Computed values

gas-phase dissociation Mo(CO)4(PMe3)⁻ → Mo(CO)3(PMe3)⁻ + CO; ωB97M-V//ωB97X-D3(BJ) (remark: not checked against measurements); ΔE_diss(0 K): 1.94 eV
t-Hf0.5Zr0.5O2 (112) slab in vacuum (P42/nmc, 8 cation layers), 3.6 × 3.6 × 5.2 Å cell setting, Hf/Zr ordered in alternate layers, substitutional NH on 1 O site(s) per 37 Å² of each surface; r2SCAN on r2SCAN+rVV10 geometries (remark: not checked against measurements; it may have no barrier to the lower form; rough, as the bare film leaves this phase; only metastable); reaction energy relative to the bare film per O replaced by NH, with NH3 consumed and H2O released (negative if favorable): 1.437 eV
amorphous InGaZnO4, O atom (bonded to 1 In, 1 Ga and 2 Zn at 1.89 to 2.15 Å), defect-free, quenched sample 6; HSE06 on r2SCAN geometries (remark: such values missed their lab check; a learned potential made the glass); ¹⁷O quadrupolar coupling constant C_Q: 3.82 MHz
Br atom loss from gaseous CClBrI2 to form CClI2; B2GP-PLYP-D3(BJ)//ωB97X-D3(BJ) (remark: not checked against measurements); BDE(0 K): 2.20 eV
TiN (No. 225), freestanding 2.96 nm thick membrane with (100) surface orientation, made, decomposed using atomic-sphere projections, conduction along [011] at 300 K, film of 14 atomic planes; r2SCAN; layer-resolved ballistic conductance fraction (layer 1 from the top, mixed Ti–N plane): 6.8 %; layer-resolved ballistic conductance fraction (layer 2 from the top, mixed Ti–N plane): 8.0 %; layer-resolved ballistic conductance fraction (layer 3 from the top, mixed Ti–N plane): 6.9 %; layer-resolved ballistic conductance fraction (layer 4 from the top, mixed Ti–N plane): 7.0 %; layer-resolved ballistic conductance fraction (layer 5 from the top, mixed Ti–N plane): 7.2 %; layer-resolved ballistic conductance fraction (layer 6 from the top, mixed Ti–N plane): 6.9 %
beta-Si3N4 (No. 176), point defect O_N, N site in a shell of 3 Si, mean radius 1.73 Å, charge states +1 and 0 with net moments of 0 μB and 1 μB respectively; HSE06 (remark: one charge is never the lowest (negative U); from an extrapolated curve; such values missed their lab check); E_rel (q = 0, from the q = +1 geometry): 2.64 eV
amorphous multicomponent oxide with In, Ga and Zn cations in a mole ratio of 1:2:1, In atom (bonded to 6 O; 3.93 Å from the defect) at interstitial H (charge -1; as a hydroxyl; nearest metals Zn at 2.4 Å, Ga at 2.5 Å, Zn at 2.6 Å, Ga at 2.7 Å and Zn at 2.7 Å); r2SCAN (remark: not checked against measurements; a learned potential made the glass; it may ionize in a larger cell; metals trap two of the electrons, and in HSE06 such forms are almost never as stable as charge +1; without the cell's charged background, about 0.2 eV higher per unit of positive charge; with the core hole its sign may differ); initial-state chemical shift of the In 1s binding energy from its mean in the defect-free film: 0.22 eV; In 1s binding energy shift in the initial-state approximation, relative to the same atom without the defect: -0.01 eV
RhAl (Pm-3m), N trapped at a vacancy of Rh, N next to 4 Al and 1 Rh; RPBE on rescaled r2SCAN geometries (remark: not checked against measurements); interstitial N–vacancy binding energy without zero-point correction (positive = attractive): 2.15 eV; zero-point-corrected vacancy binding energy E_bind of interstitial N (ZPE from r2SCAN, positive when binding is favorable): 2.15 eV